First-principles data

Compound, Space group, Method, Remark, Mean Fermi velocity [10⁵ m/s]
CrB-type SrSi, Cmcm, DFT (PBE), doubtful, 3.589
NiAg3, Pm-3m, WC, -, 4.938
L12 PtAu3, -, DFT (PBEsol), doubtful, 6.883
RhAl3, Pm-3m, DFT-LDA, doubtful, 6.017
L10 NiCu, P4/mmm, PW91, -, 2.891
PdAu, R-3m, DFT (PBE), -, 5.001
AgCuAl2, P4mm, WC, doubtful, 7.732
beta-ZrSi, Cmcm, DFT (PBEsol), doubtful, 4.866